First-principles data

With HSE06, we obtain for Ca4S3Cl2 [C2/m] a calculated least direct gap of 4.29 eV and a calculated band gap with spin-orbit coupling of 4.02 eV.
With HSE06, we obtain for alpha-Cu(NO3)2 a calculated least direct gap of 3.96 eV.
Calculations on CsK2NpO4 [C2/m] with HSE06 yield a calculated least direct gap of 2.81 eV.
With HSE06, we obtain for CaFe3Ti4O12 [Im-3] a calculated least direct gap of 2.04 eV.